{"formula": "InGaZnO4 in the amorphous state", "case": "Zn atom (bonded to 4 O at 1.89 to 2.07 Å), melt-quench model no. 3, without defects", "xc": "LAK on r²SCAN geometries", "remark": "such values missed their lab check; a learned potential made the glass", "quadrupole coupling C_Q of ⁶⁷Zn [MHz]": -24.7}
{"formula": "a-Ga-Zn-O (cation ratio Ga:Zn = 1:5)", "case": "Zn atom (bonded to 4 O; 2.63 Å from the defect) at interstitial H (charge -1; as a hydroxyl; nearest metals Zn at 2.4 Å, Zn at 2.4 Å, Zn at 2.6 Å, Zn at 2.6 Å and Zn at 3.3 Å)", "xc": "HSE06 on r²SCAN geometries", "remark": "such values missed their lab check; a learned potential made the glass; it may ionize in a larger cell; metals trap two of the electrons, and in HSE06 such forms are almost never as stable as charge +1; includes a lasting rearrangement of the glass", "quadrupole coupling C_Q of ⁶⁷Zn [MHz]": -20.7}